Computed values

Within PBEsol, a Ti_Cr⁰ center in Cr3GaTiSe8 in R3m (simulation box of 26 atoms) is found to have a near-Fermi-level density of states (DOS, window half-width ≈ 0.4 eV) of 0.270 states/eV per atom, a spin polarization P close to the Fermi level of -20.90 %, a cell spin magnetic moment of 14.03 μ_B and a highest spin magnetic moment among all atomic sites of 2.743 μ_B.

An Al_Co center in ZrCo2Zn in Fm-3m (sublattice concentration 1/16) was studied in r2SCAN, where its near-Fermi-level density of states (DOS, window half-width ≈ 0.4 eV) equals 0.485 states/eV per atom.

Within r2SCAN+SOC, a Vac_Ta⁰ center (site 3 of 7) in Ta13Cr3 in Amm2 (simulation box of 32 atoms) is found to have a near-Fermi-level density of states (DOS, window half-width ≈ 0.4 eV) of 1.118 states/eV per atom.

Within r2SCAN+D3(BJ), an As_Ge center in ordered Ge0.125Si0.875 in R-3m (+0.8% (0001) biaxial strain ({111} of the parent cubic lattice), 25% As-doped) is found to have a near-Fermi-level density of states (DOS, window half-width ≈ 0.4 eV) of 0.412 states/eV per atom.

A Mn_Cu center in Ta2CuAl5 in P4/mmm (sublattice concentration 1/4) was studied in r2SCAN, where its near-Fermi-level density of states (DOS, window half-width ≈ 0.4 eV) equals 0.469 states/eV per atom, its spin polarization P close to the Fermi level equals 16.11 %, its cell spin magnetic moment equals 2.582 μ_B and its highest spin magnetic moment among all atomic sites equals 3.308 μ_B.

Cd substituting for Co in Co2ZrSi2 in I4/mmm (10% Cd) was studied in OFR2, where its near-Fermi-level density of states (DOS, window half-width ≈ 0.4 eV) equals 0.613 states/eV per atom.

Li substituting for Zn in Ni2ZnAl2 in P4/mbm (12.5% Li) was studied in HSE06, where its near-Fermi-level density of states (DOS, window half-width ≈ 0.4 eV) equals 0.190 states/eV per atom.

Li substituting for Mg in MgLaNi4 in F-43m (1 in 4) was studied in PBEsol, where its near-Fermi-level density of states (DOS, window half-width ≈ 0.4 eV) equals 0.796 states/eV per atom.

PdPtGe in P4/nmm was studied in MVS, where its near-Fermi-level density of states (DOS, window half-width ≈ 0.4 eV) equals 0.188 states/eV per atom.

Within PBEsol, a Vac_Zn⁰ center (site 1 of 3) in Y2Au4Zn5 in Fmmm (simulation box of 33 atoms) is found to have a near-Fermi-level density of states (DOS, window half-width ≈ 0.4 eV) of 0.371 states/eV per atom.

Within HSE06, a Vac_Mg⁰ center in Mg2Sc3Ag in P4/mmm (simulation box of 24 atoms) is found to have a near-Fermi-level density of states (DOS, window half-width ≈ 0.4 eV) of 0.732 states/eV per atom.

Within LDA, LaCu5 in F-43m is found to have a near-Fermi-level density of states (DOS, window half-width ≈ 0.4 eV) of 0.466 states/eV per atom.

Within HSE06, B substituting for C (site 4 of 5) in NbWSi3C5 in P3m1 (1 in 20) is found to have a near-Fermi-level density of states (DOS, window half-width ≈ 0.4 eV) of 0.217 states/eV per atom.

An In_Al center (site 1 of 2) in Ga3AlN3As in Cm (sublattice concentration 1/4) was studied in BEEF-vdW, where its near-Fermi-level density of states (DOS, window half-width ≈ 0.4 eV) equals 0.045 states/eV per atom.

A neutral Zr-on-Ge antisite (site 1 of 3) in ZrNi6Ge6 in P-31m (39-atom cell) was studied in PBEsol, where its near-Fermi-level density of states (DOS, window half-width ≈ 0.4 eV) equals 0.617 states/eV per atom.

Within HISS, ScAu2Al in Fm-3m is found to have a near-Fermi-level density of states (DOS, window half-width ≈ 0.4 eV) of 0.322 states/eV per atom.